r2SCAN gives Cu₃AsS₃ in No. 15 an average Bader charge of Cu of 0.50 e, an average Bader charge of As of 0.72 e and an average Bader charge of S of -0.74 e.
r2SCAN predicts that Sb₂O(SO₄)(TeO₃) in No. 2 has an n-type DOS effective mass of 3.4 m0, an effective conduction band density of states (300 K) of 1.5e+20 cm^-3, a splitting between the lowest and second-lowest conduction bands of 0.09 eV, a valence-band hole effective mass of 2.1 m0, a m_dh* of 2.0 m0 and a N_V (300 K) of 7e+19 cm^-3.
r2SCAN+rVV10 predicts that CuIn₄AlSe₈ in No. 111 has a computed bandgap energy of 0.65 eV.
r2SCAN+U gives BaNi₃V₂O₈(OH)₂ in No. 166 a hole effective mass in the ab plane of 5.0 m0.
r2SCAN gives La₂RhGa₁₀ in No. 139 a 4s orbital population per Ga atom (occupied states) of 1.0, a barycentre of the filled part of the Ga 4s band referenced to the Fermi energy of -6.81 eV, a 4p orbital population per Ga atom (occupied states) of 2.0 and a barycentre of the filled part of the Ga 4p band referenced to the Fermi energy of -3.59 eV.
r2SCAN+rVV10 predicts that CsAgHgSe₂ in No. 67 has a V_zz at the Se nucleus of 8.88 ×10²¹ V/m² and an EFG asymmetry parameter η at the Se site of 0.24.
r2SCAN predicts that PdCu₂Al₄ in No. 139 has a volume per atom of 14.7 A^3/atom.
r2SCAN gives La₂GaSi in No. 38 a volume per atom of 27.1 A^3/atom.
HSE06 gives Tl₂SI₆ in No. 225 a computed bandgap energy of 0.74 eV.
r2SCAN+rVV10 shifted to the HSE06 gap gives NaTlSn₂F₆ in No. 146 an optical absorption edge at 1 μm⁻¹ (direct transitions only) of 4.56 eV, a computed absorption onset energy minus bandgap of 0.44 eV, an optical absorption edge at 10 μm⁻¹ (direct transitions only) of 4.57 eV, a direct absorption coefficient at 589 nm of 0.00 per μm and an ideal solar cell efficiency for a 0.5 μm thick absorber with direct absorption only of 0.0 %.
r2SCAN predicts that CuPtO₃ in No. 65 has a net magnetic moment μ of 0.00 Bohr magnetons per atom.
r2SCAN gives Ti3Ir2Zn3 in P-62m an optical reflectivity R at 450 nm of 53 %, an optical reflectivity R at 550 nm of 56 %, an optical reflectivity R at 633 nm of 58 % and an optical reflectivity R at 650 nm of 57 %.